First-principles data

Crystal	Symmetry	Functional	Density of states within about 0.2 eV of the Fermi level [states/eV per atom]
ZrIr₃Ge₂Si₂	#6	AM05	0.470